DFT results

With DFT-r2SCAN, we obtain for TiPtSi (space group Pnma, orthorhombic) an interband ε2 (0.5 eV) of 38, an interband ε2 (0.75 eV) of 28, an interband ε2 (1 eV) of 35, an interband ε2 (1.25 eV) of 36, an interband ε2 (1.5 eV) of 36 and an interband ε2 (2 eV) of 22.
With r2SCAN+rVV10, we obtain for C2H9N4O4P (space group Cc, monoclinic) a mean Bader charge (C) of 1.94 e, a mean Bader charge (H) of 0.41 e, a mean Bader charge (P) of 3.66 e, a mean Bader charge (O) of -1.46 e and a mean Bader charge (N) of -1.34 e.
Calculations on CeNiAsO (space group P4/nmm) with DFT-r2SCAN yield a volume of 16.3 Å³/atom.
With r2SCAN+rVV10, we obtain for C12H21NO (space group P2_1, monoclinic) a hole mass (along a) of 2.7 m_e and a hole mass (along b) of 8.2 m_e.
With r2SCAN+U+rVV10 shifted to the HSE06 gap, we obtain for Rb3Mn2Br4Cl3 (space group Immm, orthorhombic) a refractive index at long wavelengths of 1.76, an electronic permittivity of 3.09, a refractive index at 589 nm of 1.79, a birefringence at long wavelengths of 0.028, a birefringence at 589 nm of 0.033 and a Abbe number of 33.
With r2SCAN+rVV10, we obtain for C10H12Br4CoN2 (space group P-1, triclinic) a distance to the next valence band of its spin of 0.00 eV and a distance to the valence top of the other spin of 0.62 eV.
With r2SCAN+U, we obtain for NiCr2TiO6 (space group R3, rhombohedral) a site moments (Ni) of -1.65 μB.
With DFT-r2SCAN, we obtain for BaSr2Pd9 (space group R-3m, rhombohedral) a quadrupole coupling size (Sr) of 10.2 MHz and a highest NQR line (Sr) of 1.70 MHz.